single Rh adatom at an Ge-substituted A-type step of Rh(111), with every second edge atom replaced by Ge; transition-state theory on PBEsol (remark: the same calculation in r2SCAN+rVV10 missed its lab check on barriers; the adatom is metastable, as it's lower once it enters or rearranges the surface; the added element's arrangement is assumed; only a scale, as the barrier is under 3 kT); rate per path of hopping on the terrace (400 °C): 1.4e+11 s⁻¹
single W adatom at a densely packed step edge of Mo(110); transition-state theory on RPBE with r2SCAN+rVV10's prefactor (remark: the same calculation in r2SCAN+rVV10 missed its lab check on barriers); rate per path of hopping on the terrace (25 °C): 2.0 s⁻¹; rate per path of hopping on the terrace (100 °C): 480 s⁻¹; rate per path of hopping on the terrace (250 °C): 250000 s⁻¹; rate per path of hopping on the terrace (400 °C): 8.2e+06 s⁻¹